First-principles data

DFT (LDA) predicts that ordered Al0.25Ga0.75SI [Cm, No. 8] (remark: doubtful: it includes the strain energy of another functional's geometry) has an excess enthalpy over a mechanical mixture of Pmn21 GaSI and Pmn21 AlSI of 1.223 meV atom⁻¹.